Computed values

Within HSE06-D3(BJ)//r2SCAN+rVV10, a neutral Si atom on C's site in hydrogen-terminated diamond (001) (2×1) surface (surface cell area 1.01 nm²) (remark: r2SCAN+rVV10 missed its lab check) is found to have a segregation energy from the ninth to the top atomic layer, negative if favourable of -2.94 eV, a layer-9-to-layer-2 segregation energy, negative values favour segregation of -1.94 eV, a third-layer segregation energy between the dimer rows, referenced to the ninth layer, negative if favourable of -1.85 eV, a segregation energy from the ninth to the third atomic layer (under a dimer row), negative if favourable of 0.31 eV, an energy of the atom in the fourth layer between the dimer rows relative to the ninth layer of -1.07 eV and a ΔE_seg (L9 → L4, sub-dimer-row site), <0 favourable of 0.84 eV.
Within rev-vdW-DF2//r2SCAN+rVV10, a neutral Al atom on Si's site in H-terminated Si(001)-(2×1) slab with both in-plane lattice constants changed by −3.0% (2.22 nm² surface cell) (remark: r2SCAN+rVV10 missed its lab check) is found to have a segregation energy from the ninth atomic layer to the top atomic layer (negative if favourable) of -0.27 eV, an E(layer 2) − E(layer 9), negative if favorable of -0.04 eV, a segregation energy, ninth to third atomic layer between the dimer rows, negative values favorable of -0.24 eV, a segregation energy from the ninth atomic layer to the third atomic layer (under a dimer row), negative if favorable of 0.14 eV, a fourth-layer between-row segregation energy relative to the ninth layer, negative if favourable of -0.13 eV and a segregation energy L9 → L4 (under a dimer row), negative if segregation is favoured of 0.18 eV.